DFT results

r2SCAN meta-GGA gives Al₂BaB₂O₇ (R32) (+3% isotropic strain within the (0001) plane) (remark: doubtful) a hole eff. mass (directional harmonic avg.) of 7.332 m_0.
DFT (PBEsol) predicts that HgZn3Se4 (Cm) has a hole eff. mass (directional harmonic avg.) of 0.154 m_0.
DFT-LDA predicts that Zn₆WTi (P4/mmm) (+2% isotropic strain within the (001) plane) has a cell length a of 3.849 Å, a unit-cell parameter c of 7.466 Å, a calculated density of 9.366 g/cm³, a mean nearest-neighbour distance of 2.680 Å, a smallest first-neighbour distance of zinc of 2.680 Å and a longest Zn bond length in the first coordination shell of 2.722 Å.
GLLB-SC gives cubic barium stannate a computed electronic band gap of 2.4 eV. Experiment gives it a band gap of 3.1 eV (perovskite).
PET-OMat-S (machine-learned potential) predicts that rubidium auride (RbAu) (Pm-3m) (+0.75% isotropic strain within the (001) plane) has an energy relative to the unstrained structure of 0.302 meV per atom and an average in-plane stress (σxx + σyy)/2 (tensile > 0) of 0.177 GPa.
RPBE gives SnAuAg₂ (Pmm2) (fixed Ag₂CuSn cell) a mean density of states in a window of roughly ±0.2 eV centred on EF of 0.259 states/eV per atom.
DFT (PBEsol) predicts that MoTi₄W₃Si₈ (Pm) has a mean density of states in a window of roughly ±0.4 eV centred on EF of 0.623 states/eV per atom.
HSE03 predicts that AlIn3O6 (R3) (+1.6% biaxial strain in the (0001) plane) has a computed electronic band gap of 2.7 eV.